{"compound": "Fe2Ga2Ge", "space_group": "P-3m1", "method": "DFT-LDA", "remark": "not the ground state", "electronic density of states near the Fermi level (within about 0.2 eV) [states/eV per atom]": 0.953, "spin polarization near the Fermi level [%]": -68.21, "largest local magnetic moment (spin contribution) [Bohr magnetons]": 1.572}
{"compound": "V3B2", "space_group": "P4/mbm", "method": "r2SCAN+SOC", "electronic density of states near the Fermi level (within about 0.2 eV) [states/eV per atom]": 0.330}
{"compound": "VCu", "space_group": "P4/mmm", "method": "TM", "remark": "doubtful", "electronic density of states near the Fermi level (within about 0.2 eV) [states/eV per atom]": 1.212}
{"compound": "MnCuAl", "space_group": "P4/nmm", "method": "r2SCAN meta-GGA", "electronic density of states near the Fermi level (within about 0.2 eV) [states/eV per atom]": 0.624}
{"compound": "InHgBi2Sb2", "space_group": "Pm", "method": "HSE06 hybrid DFT", "electronic density of states near the Fermi level (within about 0.2 eV) [states/eV per atom]": 0.415, "VRH shear modulus G [GPa]": 11.53, "Hill Young's modulus EH [GPa]": 30.86, "Hill-averaged Poisson ratio": 0.339, "polycrystalline longitudinal sound velocity [km/s]": 2.317, "aggregate shear-wave velocity VS [km/s]": 1.145}
{"compound": "W2HfSi2C5", "space_group": "P3m1", "method": "r2SCAN+SOC", "electronic density of states near the Fermi level (within about 0.2 eV) [states/eV per atom]": 0.465}
{"compound": "VP4", "space_group": "C2/c", "system": "-0.8% (100) biaxial strain", "method": "MS1", "electronic density of states near the Fermi level (within about 0.2 eV) [states/eV per atom]": 0.451}
{"compound": "TaZr2TiN2", "space_group": "Amm2", "method": "HSE06 hybrid DFT", "electronic density of states near the Fermi level (within about 0.2 eV) [states/eV per atom]": 0.333}
{"compound": "Zr2CN", "space_group": "Pmma", "method": "r2SCAN meta-GGA", "electronic density of states near the Fermi level (within about 0.2 eV) [states/eV per atom]": 0.370}
{"compound": "alpha-Sn", "space_group": "Fd-3m", "method": "LDA+SOC", "electronic density of states near the Fermi level (within about 0.2 eV) [states/eV per atom]": 0.089}
{"compound": "CaLaAl2Si2", "space_group": "P-3m1", "method": "LAK", "electronic density of states near the Fermi level (within about 0.2 eV) [states/eV per atom]": 0.375}
{"compound": "Sc4NSe3", "space_group": "Cmmm", "method": "r2SCAN+D3(BJ)", "electronic density of states near the Fermi level (within about 0.2 eV) [states/eV per atom]": 0.398}